Cu3SiTe (P21) by r²SCAN+rVV10 => net spin moment 0.00 μB per atom
La₇Ga₃ (P6₃mc) by r2SCAN => largest atomic magnetic moment 0.28 μ_B, Js 0.00 T, abs(P(EF)) 0.00 %, E(lowest non-FM order) − E(FM) -19.5 meV per magnetic atom
SrI₂ (P-3m1) by r²SCAN+rVV10 => modulus of rigidity 6 GPa, elastic modulus 16 GPa
ZnGaCN3 (Cc) by HSE06+D3 => cell volume per atom 10.3 Å3/atom